Simulation summary

## Ba6SSe3Te2 in #12
PET-OMat-S+D3(BJ) (machine-learned potential) results
bulk modulus B: 36 GPa

## In5GaSb6 in #21, +3% equibiaxial strain in (010)
r2SCAN meta-GGA results
strain energy: 11.02 meV/atom
average in-plane stress (tensile positive): 1.732 GPa

## Tl2SbBi in #115
r2SCAN meta-GGA results
density: 7.804 g/cm³
average nearest-neighbour interatomic distance: 2.932 Å
cell parameter a: 4.808 Å
c: 6.806 Å
mean distance between the thallium site and the 4 closest atoms: 2.946 Å

## In7PAs4Sb2 in #160
r2SCAN meta-GGA results
enthalpy of formation: -0.32 eV atom⁻¹

## CO2 in Pbcn, at 1 GPa
SCAN0 results
computed minimum direct band gap: 9.458 eV

## Sr2GaSiAs in #11
HSE06 hybrid DFT results
computed minimum direct band gap: 0.904 eV

## Zn4Si3GeO12 in #2, 2.5 GPa
HSE06 hybrid DFT results
d_max from O to its first coordination shell: 2.159 Å
volume change: -0.920 %

## ErAuAg4 in #216
DFT (PBEsol) results
remark: not the ground state; doubtful
density: 11.72 g/cm³

## Y3Sc3In2N8 in #10
PET-OMAD-S+D3(BJ) (machine-learned potential) results
enthalpy of formation: -1.53 eV atom⁻¹

## La2SbSe in #227
r2SCAN meta-GGA results
cell volume per atom: 31.8 Å³ per atom

## IrGe4 in P3121
r2SCAN+SOC results
density of states N(E) averaged over approximately E_F ± 0.4 eV: 0.208 states/eV per atom

## MoC in #194
r2SCAN meta-GGA results
bulk modulus B: 354 GPa